{"compound": "W(110) with a (2×1) overlayer of 0.5 ML O in threefold hollow sites", "system": "reaction RuO4 → RuO3* + O*, 1.13 nm² supercell, gas pressure 10 Pa", "method": "transition-state theory on optB88-vdW//r2SCAN+rVV10", "remark": "r2SCAN+rVV10 missed its lab check on sticking probabilities; a bond of the adsorbed molecule is much longer than in the gas; a higher saddle may lie on the way; a lower path may exist; includes a rearrangement of the surface; other bonds change too", "Arrhenius parameter Ea for the rate constant from the adsorbed state at 250 °C [eV]": 0.26, "common logarithm of the forward reaction rate coefficient (per second, from the adsorbed state) at 250 °C": 10.6, "log₁₀ of the forward reaction rate per surface site (s⁻¹) at 250 °C, back reaction ignored": 4.3}
{"compound": "bare cubic TaN(100), distorted", "system": "reaction Ru(EtCp)(NC4H4) → Ru(EtCp)* + NC4H4* (Ru(EtCp)(NC4H4) = (ethylcyclopentadienyl)(pyrrolyl)ruthenium), 1.54 nm² cell, gas at 10 Pa", "method": "transition-state theory on optB88-vdW//r2SCAN+rVV10", "remark": "r2SCAN+rVV10 missed its lab check on sticking probabilities; a higher saddle may lie on the way; a structure isn't fully relaxed; its electronic state is in doubt; the adsorbed molecule has a nearly broken bond; the ideal slab's distortion is peculiar to this cell", "Arrhenius parameter Ea for the rate constant from the adsorbed state at 250 °C [eV]": 0.38, "common logarithm of the forward reaction rate coefficient (per second, from the adsorbed state) at 250 °C": 9.2, "log₁₀ of the forward reaction rate per surface site (s⁻¹) at 250 °C, back reaction ignored": 4.2}
{"compound": "α-cristobalite SiO2(101) slab terminated by single silanols at a coverage of 4.9 nm⁻²", "system": "reaction Mo(CO)6 → Mo(CO)5* + CO, 1.63 nm² supercell, gas pressure 10 Pa", "method": "transition-state theory on r2SCAN+rVV10", "remark": "this method missed its lab check on sticking probabilities", "Arrhenius parameter Ea for the rate constant from the adsorbed state at 250 °C [eV]": 1.30, "log10 of the forward prefactor in s⁻¹ at 250 °C, with the adsorbed state as the initial state": 13.0, "common logarithm of the forward reaction rate coefficient (per second, from the adsorbed state) at 250 °C": 0.5, "log10 of the reverse rate constant in s⁻¹ at 250 °C": 6.6, "log10 of the reactive sticking coefficient at 250 °C": -11.9}
{"compound": "bare (100) face of TiN", "system": "reaction Mo(CO)6 → Mo(CO)5* + CO* at a full inhibitor layer of CF3COOH (bound by CF3COOH → C2O2F3* + ½ H2; 5.6 per nm²), 1.78 nm² supercell, gas pressure 10 Pa", "method": "transition-state theory on optB88-vdW//r2SCAN+rVV10", "remark": "not checked against measurements; a surface atom is drawn up, over an unknown barrier; from a constrained structure, not a true saddle; with estimated vibrations", "Arrhenius parameter Ea for the rate constant from the adsorbed state at 250 °C [eV]": 4.61, "common logarithm of the forward reaction rate coefficient (per second, from the adsorbed state) at 250 °C": -33.8, "log10 of the reactive sticking coefficient at 250 °C": -47.0}
{"compound": "Co(0001) surface with a full monolayer of hydrogen adsorbed at fcc sites", "system": "reaction MoCl5 → MoCl4* + Cl*, 0.84 nm² supercell, gas pressure 10 Pa", "method": "transition-state theory on rev-vdW-DF2//r2SCAN+rVV10", "remark": "this method missed its lab check on sticking probabilities; a structure isn't fully relaxed; another reaction may be faster; the adsorbed molecule has a nearly broken bond; the saddle may be that of another motion", "Arrhenius parameter Ea for the rate constant from the adsorbed state at 250 °C [eV]": 0.60, "common logarithm of the forward reaction rate coefficient (per second, from the adsorbed state) at 250 °C": 7.6, "log₁₀ of the forward reaction rate per surface site (s⁻¹) at 250 °C, back reaction ignored": -2.6}
{"compound": "hydroxyl-covered hexagonal La2O3(0001) (OH coverage 10.0 nm⁻²)", "system": "reaction Ru(dmbd)(CO)3 → RuC9H10O3* (in which the surface's O-H bond parts; Ru(dmbd)(CO)3 = tricarbonyl(2,3-dimethylbutadiene)ruthenium), 1.20 nm² supercell, gas pressure 10 Pa", "method": "transition-state theory on r2SCAN+rVV10", "remark": "this method missed its lab check on sticking probabilities; the slab has a lower form; the surface has many forms, and lower ones may exist", "Arrhenius parameter Ea for the rate constant from the adsorbed state at 250 °C [eV]": 0.54, "log10 of the forward prefactor in s⁻¹ at 250 °C, with the adsorbed state as the initial state": 11.5, "common logarithm of the forward reaction rate coefficient (per second, from the adsorbed state) at 250 °C": 6.4, "log10 of the reverse rate constant in s⁻¹ at 250 °C": 4.1, "log₁₀ of the forward reaction rate per surface site (s⁻¹) at 250 °C, back reaction ignored": -0.4}
{"compound": "silicon (100) surface, 2×1 dimer reconstruction, with one hydrogen atom on each dimer atom", "system": "reaction Si-H* + MoOCl4 → Si-Cl* + MoHOCl3, 1.18 nm² supercell, gas pressure 10 Pa", "method": "transition-state theory on rev-vdW-DF2//r2SCAN+rVV10", "remark": "this method missed its lab check on sticking probabilities; an electron probably moves on adsorption", "Arrhenius parameter Ea for the rate constant from the adsorbed state at 250 °C [eV]": 0.79, "common logarithm of the forward reaction rate coefficient (per second, from the adsorbed state) at 250 °C": 4.6}
{"compound": "amorphous Si3N4 with 4.3 NH2 and 4.3 NH per nm²", "system": "reaction [C4H10O3Si]H* + MoCl5 → [C4H10O3Si]MoCl4* + HCl at a full inhibitor layer of butyltrihydroxysilane (bound by Si(nBu)(OH)3 + NH2* → SiC4H11O3* + NH3; 3.4 per nm²), 1.16 nm² cell, gas at 10 Pa", "method": "transition-state theory on HSE06-D3(BJ)//r2SCAN+rVV10", "remark": "not checked against measurements; from a constrained structure, not a true saddle; its edge-sharing tetrahedra may be unusually reactive; its electronic state is in doubt; one patch of a glass that a learned potential made; the slab has a lower form; with estimated vibrations", "Arrhenius parameter Ea for the rate constant from the adsorbed state at 400 °C [eV]": 0.94, "common logarithm of the forward reaction rate coefficient (per second, from the adsorbed state) at 400 °C": 3.7}
{"compound": "Ru(0001), with a full layer of H in fcc hollows", "system": "reaction RuCp2 → C10H9Ru* + H* (by C-H scission; RuCp2 = bis(cyclopentadienyl)ruthenium), 1.01 nm² cell, gas at 10 Pa", "method": "transition-state theory on r2SCAN+rVV10", "remark": "this method missed its lab check on sticking probabilities; another reaction may be faster", "Arrhenius parameter Ea for the rate constant from the adsorbed state at 250 °C [eV]": 1.29, "log10 of the forward prefactor in s⁻¹ at 250 °C, with the adsorbed state as the initial state": 12.4, "common logarithm of the forward reaction rate coefficient (per second, from the adsorbed state) at 250 °C": 0.0, "log10 of the reverse rate constant in s⁻¹ at 250 °C": 11.6, "log10 of the reactive sticking coefficient at 250 °C": -10.9}
{"compound": "Rh (111), bare", "system": "reaction [C4H9S]* + MoCl5 → Cl* + [C4H9S]MoCl4 at a full inhibitor layer of butanethiol (bound by BuSH → C4H9S* + ½ H2; 7.0 per nm²), 0.99 nm² supercell, gas pressure 10 Pa", "method": "transition-state theory on rev-vdW-DF2//r2SCAN+rVV10", "remark": "not checked against measurements; a surface atom is drawn up, over an unknown barrier; an inhibitor lifts off the surface, over an unknown barrier; from a constrained structure, not a true saddle; its electronic state is in doubt; r2SCAN+rVV10's magnetism here may be an artefact; the adsorbed precursor is ionized, so this holds only at about one per cell; with estimated vibrations", "Arrhenius parameter Ea for the rate constant from the adsorbed state at 400 °C [eV]": 3.93, "common logarithm of the forward reaction rate coefficient (per second, from the adsorbed state) at 400 °C": -17.8}
{"compound": "Cu (111), bare", "system": "reaction HfCp(NMe2)3 → C11H22HfN3* + H* (by C-H scission; HfCp(NMe2)3 = (cyclopentadienyl)tris(dimethylamido)hafnium) at a full inhibitor layer of thiophene (bound by thiophene → C4H3S* + ½ H2; 4.7 per nm²), 1.48 nm² supercell, gas pressure 10 Pa", "method": "transition-state theory on optB88-vdW//r2SCAN+rVV10", "remark": "not checked against measurements; with estimated vibrations", "Arrhenius parameter Ea for the rate constant from the adsorbed state at 250 °C [eV]": 1.85, "common logarithm of the forward reaction rate coefficient (per second, from the adsorbed state) at 250 °C": -5.1, "log10 of the reactive sticking coefficient at 250 °C": -17.3}
{"compound": "hydrogen-passivated Si0.5Ge0.5(100)-(2×1) surface with a single H on every dimer atom", "system": "reaction Ge-H* + SiCl4 → Ge-Cl* + SiHCl3, 1.22 nm² supercell, gas pressure 10 Pa", "method": "transition-state theory on ωB97M-V//r2SCAN+rVV10", "remark": "r2SCAN+rVV10 missed its lab check on sticking probabilities; one random arrangement of the alloy", "Arrhenius parameter Ea for the rate constant from the adsorbed state at 250 °C [eV]": 1.72, "common logarithm of the forward reaction rate coefficient (per second, from the adsorbed state) at 250 °C": -4.4, "log10 of the reverse rate constant in s⁻¹ at 250 °C": -3.5, "log10 of the reactive sticking coefficient at 250 °C": -17.0}
{"compound": "amorphous HfO2 with 6.7 OH/nm²", "system": "reaction O-H* + HfCp(OMe)3 → O-Hf(OMe)3* + CpH (HfCp(OMe)3 = (cyclopentadienyl)trimethoxohafnium) at a full inhibitor layer of (dimethylamino)trimethylsilane (bound by SiMe3(NMe2) + H* → SiC3H9* + C2H7N; 2.5 per nm²), less one molecule per cell,, 1.19 nm² supercell, gas pressure 10 Pa", "method": "transition-state theory on r2SCAN+rVV10", "remark": "not checked against measurements; one patch of a glass that a learned potential made; with estimated vibrations", "Arrhenius parameter Ea for the rate constant from the adsorbed state at 250 °C [eV]": 0.89, "log10 of the forward prefactor in s⁻¹ at 250 °C, with the adsorbed state as the initial state": 12.1, "common logarithm of the forward reaction rate coefficient (per second, from the adsorbed state) at 250 °C": 3.5, "log10 of the reverse rate constant in s⁻¹ at 250 °C": -2.4, "log10 of the reactive sticking coefficient at 250 °C": -4.5}
{"compound": "Ge(100)-(2×1), with one H on each dimer atom", "system": "reaction Ge-H* + AsH3 → Ge-AsH2* + H2, 1.28 nm² cell, gas at 10 Pa", "method": "transition-state theory on HSE06-D3(BJ)//r2SCAN+rVV10", "remark": "r2SCAN+rVV10 missed its lab check on sticking probabilities; a lower path may exist", "Arrhenius parameter Ea for the rate constant from the adsorbed state at 250 °C [eV]": 1.92, "common logarithm of the forward reaction rate coefficient (per second, from the adsorbed state) at 250 °C": -6.3, "log10 of the reverse rate constant in s⁻¹ at 250 °C": -10.8, "log10 of the reactive sticking coefficient at 250 °C": -18.3}
{"compound": "amorphous MoO3 with 4.1 OH per nm² (a model of molybdenum's native oxide)", "system": "reaction Ru(EtCp)2 → C14H17Ru* + H* (by C-H scission, and then H2O leaves to the gas; Ru(EtCp)2 = bis(ethylcyclopentadienyl)ruthenium) at a full inhibitor layer of 3-hexyne (bound by hexyne + H* → C6H11*; 2.7 per nm²), less one molecule per cell,, 1.46 nm² cell, gas at 10 Pa", "method": "transition-state theory on rev-vdW-DF2//r2SCAN+rVV10", "remark": "not checked against measurements; from a constrained structure, not a true saddle; its electronic state is in doubt; one patch of a glass that a learned potential made; with estimated vibrations", "Arrhenius parameter Ea for the rate constant from the adsorbed state at 250 °C [eV]": 1.30, "common logarithm of the forward reaction rate coefficient (per second, from the adsorbed state) at 250 °C": 1.1, "log10 of the reverse rate constant in s⁻¹ at 250 °C": 5.4, "log10 of the reactive sticking coefficient at 250 °C": -11.3}
{"compound": "bare TiC(100)", "system": "reaction RuO4 → RuO3* + O*, 1.21 nm² cell, gas at 10 Pa", "method": "transition-state theory on rev-vdW-DF2//r2SCAN+rVV10", "remark": "this method missed its lab check on sticking probabilities; a structure isn't fully relaxed; its electronic state is in doubt; with estimated vibrations", "Arrhenius parameter Ea for the rate constant from the adsorbed state at 250 °C [eV]": 1.06, "common logarithm of the forward reaction rate coefficient (per second, from the adsorbed state) at 250 °C": 3.1, "log10 of the reverse rate constant in s⁻¹ at 250 °C": -4.5, "log10 of the reactive sticking coefficient at 250 °C": 0.0}